Simulation summary

Si substituting for W at the (114)[1-10] symmetric tilt grain boundary in C11b WSi2 (substituting for W 2.5 Å from the boundary plane, one antisite atom per 0.82 nm²) was studied in r²SCAN (remark: not checked against measurements), where its E_seg vs. substitutional solute in bulk WSi2 (E_seg < 0: segregation favored) equals -1.93 eV.